We ran r²SCAN on Co on Al's site in zinc-blende AlP (F-43m) (charge -1, 3 unpaired electrons) and found that its distance between Co and its 4 nearest P neighbours is 2.31 angstrom and its Co–P bond-stretching force constant (4 nearest P neighbours) is 5.3 eV/Å².